CrS2, 2D slab
functional: PET-OMat-S (machine-learned potential)
remark: not the ground state; without LO-TO splitting
highest optical phonon frequency at Γ: 333 cm^-1

A15 V3Sn
functional: PET-OMat-S (machine-learned potential)
remark: without LO-TO splitting
highest optical phonon frequency at Γ: 247 cm^-1

V4Nb5 (I4/mmm)
functional: PET-OMat-S (machine-learned potential)
remark: without LO-TO splitting
highest optical phonon frequency at Γ: 209 cm^-1

ordered TaTiS3Te0.5Se0.5 (Cm, monoclinic)
functional: PET-OMAD-S (machine-learned potential)
remark: without LO-TO splitting
highest optical phonon frequency at Γ: 370 cm^-1

YRu12B6 (R-3m, rhombohedral)
functional: HSE
remark: without LO-TO splitting
highest optical phonon frequency at Γ: 638 cm^-1

Cu4ZrSnTe6 (Cm, monoclinic)
functional: MACE-MPA-0 (machine-learned potential)
remark: without LO-TO splitting
highest optical phonon frequency at Γ: 202 cm^-1

Zn3STe2 (P3m1, trigonal)
functional: PET-OMAD-S (machine-learned potential)
remark: without LO-TO splitting
highest optical phonon frequency at Γ: 314 cm^-1

rock-salt YTe (Fm-3m)
functional: PET-OMat-S (machine-learned potential)
remark: without LO-TO splitting
highest optical phonon frequency at Γ: 166 cm^-1

ScAuHg (P4/mmm, tetragonal)
functional: PET-OMAD-S (machine-learned potential)
remark: without LO-TO splitting
highest optical phonon frequency at Γ: 231 cm^-1

C5H6O2 (P21/c, monoclinic), at 3 GPa
functional: HSE06+D3(BJ)
remark: without LO-TO splitting
highest optical phonon frequency at Γ: 3270 cm^-1

Au3BiSe4 (I-42m, tetragonal)
functional: PET-OMat-S (machine-learned potential)
remark: without LO-TO splitting
highest optical phonon frequency at Γ: 161 cm^-1

C10H24Cu2N4O8 (P-1, triclinic)
functional: rVV10
remark: not the ground state; without LO-TO splitting
highest optical phonon frequency at Γ: 3083 cm^-1

Tl2SnCl6 (Fm-3m, cubic), -0.75% biaxial strain in the (001) plane
functional: GGA-PBEsol
remark: without LO-TO splitting
highest optical phonon frequency at Γ: 307 cm^-1

Y2ScInSb4 (I-4m2, tetragonal)
functional: PET-MAD-S 1.6 (machine-learned potential)
remark: without LO-TO splitting
highest optical phonon frequency at Γ: 185 cm^-1

Sc4InSeS2 (P2/m, monoclinic)
functional: SevenNet-l3i5 (machine-learned potential)
remark: without LO-TO splitting
highest optical phonon frequency at Γ: 353 cm^-1

Yb4Bi2O (I4/mmm, tetragonal)
functional: vdW-DF2
remark: without LO-TO splitting
highest optical phonon frequency at Γ: 283 cm^-1

ordered Ta1.5Nb0.5Si (Cmcm, orthorhombic)
functional: PET-OMAD-S (machine-learned potential)
remark: without LO-TO splitting
highest optical phonon frequency at Γ: 398 cm^-1

MnFePd2Ni4 (Pmm2, orthorhombic)
functional: PET-OMat-S (machine-learned potential)
remark: without LO-TO splitting
highest optical phonon frequency at Γ: 260 cm^-1

Sr2In2Se5 (Ima2, orthorhombic)
functional: SevenNet-0 (machine-learned potential)
remark: without LO-TO splitting
highest optical phonon frequency at Γ: 203 cm^-1

MgZrBi (P4/nmm)
functional: SG4
remark: without LO-TO splitting
highest optical phonon frequency at Γ: 238 cm^-1

C12H16HgN2S8 (C2/m, monoclinic)
functional: r²SCAN+D3(BJ)
remark: without LO-TO splitting
highest optical phonon frequency at Γ: 3206 cm^-1

Zr2CoSb (P21/m, monoclinic)
functional: HSE
remark: without LO-TO splitting
highest optical phonon frequency at Γ: 232 cm^-1

In2PAs (R-3m)
functional: GGA-PBEsol
remark: without LO-TO splitting
highest optical phonon frequency at Γ: 356 cm^-1

Ti3Sn5 (Pmmm, orthorhombic)
functional: PET-OMat-S (machine-learned potential)
remark: without LO-TO splitting
highest optical phonon frequency at Γ: 247 cm^-1